Computed values

gas-phase Cp protonolysis CpRh(CH2=CHCH=CH2) + HBr → Rh(CH2CHCHCH2)Br + CpH
functional: ωB97X-D3(BJ)
length of the newly formed Rh–Br bond in the first product: 2.37 Å
Mayer bond index for the Rh-Br bond formed in the first product: 0.86
Hirshfeld partial charge on the Rh atom of the first product: 0.31 e
length of the newly formed H–C bond in the second product: 1.11 Å
second-product Mayer bond order for the newly created H–C bond: 0.92